| compound | space group | functional | remark | top optical phonon [cm-1] |
|---|---|---|---|---|
| aluminum tetraoxycarbide | Cmc2₁ | r²SCAN | without LO-TO splitting | 919 |